{"formula": "Cu2LuLaO4", "sg": "P-3m1", "xc": "HSE06", "formation energy [eV atom⁻¹]": -2.46}